SrPbHf₂O₆ (Amm2), In dopant on a Pb site, 1 out of 4 by r²SCAN+rVV10 → net spin moment of the cell 1 μB, largest spin moment on one atom 0.212 μB
SrNiGe2 (R-3m) by r2SCAN meta-GGA → lattice constant a 4.030 Å, lattice constant c 17.25 Å